crystal  space group  system  functional  result
YSc3O6  P21/m  Mn on Sc's site  the study of a defect (r2SCAN, against HSE06's band edges)  defect formation energy for a midgap Fermi level, minimized over the allowed atomic chemical potentials 0.21 eV
TiTeSe  P2$_1$/m, No. 11  V$_{\mathrm{Se}}$ (q = 0), μ_Se at the Se-rich limit  r2SCAN+rVV10  formation energy E$_f$ 2.57 eV